PBEsol run on LaPd₂ (space group P6/mmm), under biaxial strain of +2% in the (0001) plane (remark: doubtful) finished: strain energy = 9.579 meV per atom
MACE-MPA-0+D3(BJ) (machine-learned potential) run on In₄NP₃ (space group R3m), [11̄00] axis strained uniaxially by -3% finished: strain energy = 5.344 meV per atom, longitudinal stress in uniaxial tension (+) or compression (−) = -2.443 GPa
non-SCC DFTB (tight binding) run on Si₅C₃ (space group P4̄3m), under biaxial strain of -3% in the (001) plane finished: strain energy = 13.51 meV per atom, average in-plane normal stress (+ tensile, − compressive) = -4.522 GPa
PBEsol run on Co₄GeSi₃ (space group P2₁), [100]–[010] shear strain: +4.5% finished: strain energy = 8.322 meV per atom, τ_shear = 5.388 GPa
PBEsol run on BeLa₃PS₄ (space group P4̄3m), under biaxial strain of +1% in the (001) plane finished: strain energy = 1.372 meV per atom, average in-plane normal stress (+ tensile, − compressive) = 0.918 GPa
MACE-MPA-0 (machine-learned potential) run on MoReS₄, free-standing 2D crystal, biaxial in-plane strain ε = +1.6% finished: strain energy = 9.518 meV per atom, mean in-plane stress (σxx + σyy)/2 (negative in compression) = 3.047 N/m
LDA run on ZnGaAlO₄ (space group Imma), under biaxial strain of +3% in the (100) plane finished: strain energy = 21.54 meV per atom, average in-plane normal stress (+ tensile, − compressive) = 11.56 GPa
PET-OMat-S (machine-learned potential) run on ZrNbN₂ (space group P4/mmm), [110] axis strained uniaxially by -2% finished: strain energy = 7.438 meV per atom, longitudinal stress in uniaxial tension (+) or compression (−) = -10.68 GPa
PBEsol run on TiSiO4 (space group Cmmm), +1% uniaxial strain along [001] finished: strain energy = 1.252 meV per atom, longitudinal stress in uniaxial tension (+) or compression (−) = 4.431 GPa
PET-OMat-S (machine-learned potential) run on Sr₂MgOsO₆ (space group Fm3̄m), [110]–[001] shear strain: +4.5% finished: strain energy = 5.601 meV per atom, τ_shear = 3.167 GPa
MACE-MPA-0 (machine-learned potential) run on ScIn2AlO6 (space group Cm), -1% uniaxial strain along [100] finished: strain energy = 0.475 meV per atom, longitudinal stress in uniaxial tension (+) or compression (−) = -1.161 GPa
SevenNet-l3i5 (machine-learned potential) run on Ge2SSe, sheet, -2% biaxial strain in its plane finished: strain energy = 4.388 meV per atom, mean in-plane stress (σxx + σyy)/2 (negative in compression) = -0.911 N/m
PBE run on Ga₇P₄Sb₃ (space group Cm), +1.5% equibiaxial strain in (001), other strain components zero finished: strain energy = 4.325 meV per atom, average in-plane normal stress (+ tensile, − compressive) = 1.946 GPa
EAM (force field) run on L12-ordered Fe₃Pt, +2% equibiaxial strain in (001), other strain components zero finished: strain energy = 9.277 meV per atom, average in-plane normal stress (+ tensile, − compressive) = 5.994 GPa
PBE+D3(BJ) run on MgZnO2 (space group P3m1), -2% uniaxial strain along [0001] finished: strain energy = 1.654 meV per atom, longitudinal stress in uniaxial tension (+) or compression (−) = -1.893 GPa
revPBE run on SnSi₂Ge₃ (space group P3m1), [0001] axis strained uniaxially by +1% finished: strain energy = 0.978 meV per atom, longitudinal stress in uniaxial tension (+) or compression (−) = 1.181 GPa
PET-OMAD-S (machine-learned potential) run on SnPbZrTiO₆ (space group Imm2), under biaxial strain of -1.2% in the (001) plane finished: strain energy = 2.153 meV per atom, average in-plane normal stress (+ tensile, − compressive) = -1.962 GPa
PET-MAD-S 1.6 (machine-learned potential) run on monoclinic CoSb2 (space group P21/c), -0.5% uniaxial strain along [100] finished: strain energy = 0.262 meV per atom, longitudinal stress in uniaxial tension (+) or compression (−) = -0.837 GPa
SevenNet-0 (machine-learned potential) run on B1 hafnium monocarbide, under biaxial strain of -0.5% in the (001) plane finished: strain energy = 1.209 meV per atom, average in-plane normal stress (+ tensile, − compressive) = -3.121 GPa
PET-OMat-S (machine-learned potential) run on SrLaGaO4 (space group I4mm), +1.5% biaxial strain in the (110) plane, other dimensions held finished: strain energy = 6.085 meV per atom, average in-plane normal stress (+ tensile, − compressive) = 4.559 GPa
PET-OMat-S+D3(BJ) (machine-learned potential) run on Mo₄S₃Se₃Te₂ (space group P3m1), under biaxial strain of +0.8% in the (0001) plane finished: strain energy = 1.715 meV per atom, average in-plane normal stress (+ tensile, − compressive) = 1.702 GPa
EAM (force field) run on AgAl (space group R-3m), +0.8% uniaxial strain along [0001] (remark: doubtful: it relaxed to a cell whose proportions differ from the given one's by over 8%) finished: strain energy = 0.322 meV per atom, longitudinal stress in uniaxial tension (+) or compression (−) = 0.764 GPa
Stillinger-Weber (force field) run on zinc-blende ZnSe, [111] axis strained uniaxially by -1% finished: strain energy = 0.548 meV per atom, longitudinal stress in uniaxial tension (+) or compression (−) = -0.764 GPa
SevenNet-0 (machine-learned potential) run on CdTiH₃F₃ (space group Pmmm), [010] axis strained uniaxially by +2.4% finished: strain energy = 4.761 meV per atom, longitudinal stress in uniaxial tension (+) or compression (−) = 3.423 GPa
r2SCAN run on Ta₂Nb₂WC₅ (space group R3̄m), +2% equibiaxial strain in (0001), other strain components zero finished: strain energy = 20.26 meV per atom, average in-plane normal stress (+ tensile, − compressive) = 14.31 GPa
PBEsol run on thallium hexachlorostannate (space group Fm3̄m), under biaxial strain of -3.6% in the (001) plane finished: strain energy = 7.236 meV per atom, average in-plane normal stress (+ tensile, − compressive) = -1.360 GPa
PBE+D3(BJ) run on alpha-PtO2 (space group P-3m1), +1.2% biaxial strain in the (0001) plane finished: strain energy = 4.265 meV per atom, average in-plane normal stress (+ tensile, − compressive) = 4.954 GPa
RPBE run on ferruccite (sodium fluoroborate), +1% equibiaxial strain in (100), other strain components zero finished: strain energy = 0.455 meV per atom, average in-plane normal stress (+ tensile, − compressive) = 0.510 GPa
PBEsol run on MnFeCo₂ (space group Imm2), under biaxial strain of -1.2% in the (001) plane (remark: doubtful) finished: strain energy = 4.607 meV per atom
PET-OMat-S (machine-learned potential) run on Fe₂CoNi (space group P4/mmm), [100] axis strained uniaxially by -0.75% finished: strain energy = 0.216 meV per atom, longitudinal stress in uniaxial tension (+) or compression (−) = -0.767 GPa
SevenNet-l3i5+D3(BJ) (machine-learned potential) run on SnPt₂S₆ (space group P3̄1m), under biaxial strain of -1% in the (0001) plane finished: strain energy = 1.808 meV per atom, average in-plane normal stress (+ tensile, − compressive) = -1.488 GPa
GFN1-xTB (tight binding) run on Co2NiSi6 (space group I4/mmm), +2% biaxial strain in the (001) plane, other dimensions held finished: strain energy = 10.24 meV per atom, average in-plane normal stress (+ tensile, − compressive) = 5.260 GPa